Calculated properties

According to HSE06, a (111)-oriented Ga6 La2 Ni1 surface in #225 (5.1 Å thick) has a density of states within about 0.2 eV of the Fermi energy of 0.516 states/eV per atom.
According to r²SCAN, a (001)-oriented film of Au2 Ga5 (thickness: approx. 10 Å, indexing: ordered cell, substitution: Cu for outermost Au) (remark: doubtful) has a density of states within about 0.2 eV of the Fermi energy of 0.271 states/eV per atom.
At the LDA level, a (10-10)-oriented P2 Ru1 Sc6 surface in #189 (6.2 Å thick) shows a density of states within about 0.2 eV of the Fermi energy of 1.264 states/eV per atom.
According to PBEsol, a (11-20)-oriented Au6 Ge1 Sr1 surface in #166 (6.9 Å thick) has a density of states within about 0.2 eV of the Fermi energy of 0.175 states/eV per atom.
According to r2SCAN+SOC, the (100) surface of BaPtSi3 in I4mm (11.0 Å film) has a density of states within about 0.2 eV of the Fermi energy of 0.394 states/eV per atom.
At the HSE06 level, a (001)-oriented Ni1 Pt1 surface in #141 (9.5 Å thick) shows a density of states within about 0.2 eV of the Fermi energy of 0.342 states/eV per atom, a degree of spin polarisation around EF of -45.97 % and a largest local spin magnetic moment μ_spin of 1.397 Bohr magnetons.
According to r²SCAN, a (101)-oriented film of Pt1 Ru2 Sc3 (~12 Å thick ({310} of the parent cubic lattice), outermost Ru replaced by Co) has a density of states within about 0.2 eV of the Fermi energy of 0.442 states/eV per atom, a degree of spin polarisation around EF of -5.13 % and a largest local spin magnetic moment μ_spin of 1.785 Bohr magnetons.
At the HISS level, a (001)-oriented Au2 Bi1 Sn1 surface in #59 (7.8 Å thick) shows a density of states within about 0.2 eV of the Fermi energy of 0.271 states/eV per atom.